compound & space group & theory & remark & result \\
\hline
Ta2PtAl3 intermetallic & R-3m, #166 & DFT-HSE06 & - & E_f -0.7 eV atom⁻¹ \\
Ti3Pt intermetallic & Cmcm, #63 & DFT-HSE06 & doubtful: it relaxed to a cell whose proportions differ from the given one's by over 8%; without LO-TO splitting & highest phonon wavenumber at q = 0 (without LO–TO splitting) 296 1/cm \\